r2SCAN gives Al diffusion along the Σ19 (116)[1-10] symmetric tilt grain boundary in bcc Mo (remark: this method missed its lab check) an energy of Al in the substitutional position above its ground-state configuration there of 0.00 eV, an excess energy of the Al_Mo–V_Mo defect complex over the most favorable Al state there of 0.80 eV and an interstitial or interstitialcy Al defect energy, with the most stable Al state there as zero of 0.30 eV.
PBEsol predicts that intergranular diffusion of Al along the Σ5 (001) twist grain boundary of fcc Cu (remark: the same calculation in r2SCAN missed its lab check) has an energy of Al in the substitutional position above its ground-state configuration there of 0.00 eV and an excess energy of the Al_Cu–V_Cu defect complex over the most favorable Al state there of 0.60 eV.